Formula  Space group  Case  Method  Theoretical smallest direct gap [eV]
CdHgS₂  P4̄m2  (100) face, 18.6 Å thin film  HSE06  1.506